DFT results

vacancy-compensated Lu-doped Pca2₁ HfO$_{2}$, Lu on 6.25% of cation sites and vacancies on 1.56% of O sites, epitaxial constraint: polar phase (001), biaxial strain -2%, orientation of lowest energy for this phase, 1 SQS, Hf$_{30}$Lu$_{2}$O$_{63}$ | r2SCAN+rVV10 | mean Lu charge state from Bader partitioning, positive for electron loss: 2.20 e | mean Hf charge state from Bader partitioning, positive for electron loss: 2.73 e | mean O charge state from Bader partitioning, positive for electron loss: -1.37 e